{"compound": "HfB2(10-11)/AlP(110)", "method": "r2SCAN+rVV10", "remark": "this method failed a lab check: work of separation", "work of separation (WoS) [J/m2]": 1.94}
{"compound": "SrCdSbF", "space_group": "P4/nmm", "method": "HSE06", "calculated E_g [eV]": 1.4}
{"compound": "cubic CdS(110)/As2S3(010)", "method": "r2SCAN+rVV10", "work of separation (WoS) [J/m2]": 0.348, "shortest distance across the interface [Å]": 3.01, "interface dipole potential [eV]": 0.522}
{"compound": "Mo(110)/ScVO4(110)", "method": "r2SCAN+rVV10", "shortest distance across the interface [Å]": 2.01, "interface dipole potential [eV]": -0.616}
{"compound": "trigonal La2O3(0001)/ThO2(111) heterojunction", "method": "r2SCAN+rVV10 with HSE06 band edges", "valence band offset ΔE_v (positive if lower in ThO2) [eV]": -0.163, "conduction band offset ΔE_c (positive if lower in ThO2) [eV]": -0.920}
{"compound": "2D heterostructure SiH/SnS2", "method": "r2SCAN+rVV10 with HSE06 band edges", "remark": "unreliable, as it has next to no gap; this method failed a lab check: barrier for holes", "valence band offset ΔE_v (positive if lower in SiH) [eV]": -1.83}
{"compound": "RbF(100)/RbO(011), fit 2", "method": "r2SCAN+rVV10", "work of separation (WoS) [J/m2]": 0.288, "shortest distance across the interface [Å]": 2.82, "interface dipole potential [eV]": 0.177}
{"compound": "Hf5Si3(10-10)/NaCl(110) Schottky contact", "method": "r2SCAN+rVV10 with HSE06 band edges", "remark": "this method failed a lab check: a barrier's change between two metals on one substrate", "barrier height Φ_Bn [eV]": 1.27, "barrier height Φ_Bp [eV]": 5.42}
{"compound": "hexagonal GaN(11-20)/Si(100) heterojunction", "method": "r2SCAN+rVV10 with HSE06 band edges", "valence band offset ΔE_v (positive if lower in Si) [eV]": -2.21, "conduction band offset ΔE_c (positive if lower in Si) [eV]": -0.126, "experimental value": "the interface of GaN with Si: valence band offset = 1.8 eV (in size), conduction band offset = 0.5 eV (in size)"}
{"compound": "C2/m BaBiO3(10-1) on R-3 Ba2BiSbO6(10-14)", "method": "r2SCAN+rVV10 with HSE06 band edges", "valence band offset ΔE_v (positive if lower in Ba2BiSbO6) [eV]": 0.403, "conduction band offset ΔE_c (positive if lower in Ba2BiSbO6) [eV]": -1.71}
{"compound": "CdCl2(0001)/Ag2BaS2(0001)", "method": "r2SCAN+rVV10", "work of separation (WoS) [J/m2]": 0.312, "shortest distance across the interface [Å]": 3.06, "interface dipole potential [eV]": -0.404}
{"compound": "P42/mnm MgF2(100) on Fm-3m MgO(100)", "method": "r2SCAN+rVV10", "work of separation (WoS) [J/m2]": 0.929, "shortest distance across the interface [Å]": 1.98, "interface dipole potential [eV]": 0.443}
{"compound": "ScTaNi2Al2", "space_group": "C2/m", "method": "r2SCAN", "atomic volume [Å³/atom]": 15}
{"compound": "CsK2NaGe9", "space_group": "I4mm", "method": "r2SCAN", "volumetric mass density [g/cc]": 3.55, "cohesive energy [eV/atom]": 3.07}
{"compound": "TiAl3(001)/ZrMo2O8(001) Schottky contact", "method": "r2SCAN+rVV10 with HSE06 band edges", "remark": "this method failed a lab check: a barrier's change between two metals on one substrate", "barrier height Φ_Bn [eV]": 0.364, "barrier height Φ_Bp [eV]": 3.97}
{"compound": "Lu on In2AsP(001)", "method": "r2SCAN with HSE06 band edges", "remark": "this method failed a lab check: a barrier's change between two contacts on one III–V crystal; this method failed a lab check: a barrier's change between two nitrides or other such compounds on Si or Ge", "barrier height Φ_Bn [eV]": -0.272, "barrier height Φ_Bp [eV]": 1.02}
{"compound": "Fm-3m Pt(111) on Im-3m Nb(110)", "method": "r2SCAN+rVV10", "work of separation (WoS) [J/m2]": 5.57, "shortest distance across the interface [Å]": 2.52, "ΔΦ (Pt relative to Nb) [eV]": 0.999}
{"compound": "KCl(100)/Cu2ZnGeTe4(001)", "method": "r2SCAN+rVV10", "work of separation (WoS) [J/m2]": 0.328, "shortest distance across the interface [Å]": 2.36, "interface dipole potential [eV]": -1.38}
{"compound": "BP(100)/AlN(10-10), fit 3", "method": "r2SCAN+rVV10", "shortest distance across the interface [Å]": 1.70}
{"compound": "GaAs0.5Sb0.5–In0.25Al0.75As0.6875Sb0.3125 heterointerface, pseudomorphic on InP(001)", "method": "HSE06+SOC", "conduction band offset ΔE_c (positive if lower in GaAs0.5Sb0.5) [eV]": 0.416, "valence band offset ΔE_v (positive if lower in In0.25Al0.75As0.6875Sb0.3125) [eV]": 0.413, "calculated bandgap of GaAs0.5Sb0.5 [eV]": 0.741, "calculated bandgap of In0.25Al0.75As0.6875Sb0.3125 [eV]": 1.57}
{"compound": "SrTiO3(110)/AlAs(110) heterojunction", "method": "r2SCAN+rVV10 with HSE06 band edges", "valence band offset ΔE_v (positive if lower in AlAs) [eV]": -3.18, "conduction band offset ΔE_c (positive if lower in AlAs) [eV]": -1.83}
{"compound": "Ca3ZnZr2Ti2O12", "space_group": "P4_2/n", "method": "r2SCAN", "G-modulus [GPa]": 97, "modulus of elasticity in tension [GPa]": 248}
{"compound": "MnV3N4", "space_group": "Pm-3m", "method": "r2SCAN", "ΔH_f [eV/atom]": -1.0}
{"compound": "rhombohedral MoS2(0001)/AlF3(0001) heterojunction", "method": "r2SCAN+rVV10 with HSE06 band edges", "valence band offset ΔE_v (positive if lower in AlF3) [eV]": 8.68, "conduction band offset ΔE_c (positive if lower in AlF3) [eV]": -0.651}
{"compound": "FeB-type TiSi", "space_group": "Pnma", "system": "partner: Al(001)", "method": "r2SCAN", "r2SCAN work of adhesion to Al(001) [J/m2]": 1.94}
{"compound": "NbAs2(20-1)/LiH(100) Schottky contact", "method": "r2SCAN+rVV10 with HSE06 band edges", "remark": "this method failed a lab check: a barrier's change between two metals on one substrate", "barrier height Φ_Bn [eV]": 2.96, "barrier height Φ_Bp [eV]": 1.01}
{"compound": "ZnO(11-20)/CaCN2(01-12) heterojunction", "method": "r2SCAN+rVV10 with HSE06 band edges", "valence band offset ΔE_v (positive if lower in CaCN2) [eV]": -0.900, "conduction band offset ΔE_c (positive if lower in CaCN2) [eV]": -3.23}
{"compound": "R-3c Ga2O3(10-11) on P42/mnm GeO2(101)", "method": "r2SCAN+rVV10 with HSE06 band edges", "valence band offset ΔE_v (positive if lower in GeO2) [eV]": -0.952, "conduction band offset ΔE_c (positive if lower in GeO2) [eV]": -0.0671}
{"compound": "Fm-3m MgO(100) on Cmcm BaZnOS(010)", "method": "r2SCAN+rVV10", "work of separation (WoS) [J/m2]": 0.358, "shortest distance across the interface [Å]": 2.81, "interface dipole potential [eV]": -0.208}
{"compound": "Fm-3m LiI(110) on I-42d CuGaS2(110)", "method": "r2SCAN+rVV10", "work of separation (WoS) [J/m2]": 0.369, "shortest distance across the interface [Å]": 2.40, "interface dipole potential [eV]": -0.922}
{"compound": "BeGeN2", "space_group": "P4_12_12", "method": "TASK", "calculated difference between the minimum direct gap and the fundamental gap with the TASK functional [eV]": 0.06}
{"compound": "hexagonal Co(0001)/bcc W(111)", "method": "r2SCAN+rVV10", "work of separation (WoS) [J/m2]": 5.34, "shortest distance across the interface [Å]": 2.60, "ΔΦ (Co relative to W) [eV]": 0.516}